Computed values

According to r2SCAN, Ba₂IrAuIn₄ (Amm2) has a formation energy of -0.57 eV per atom.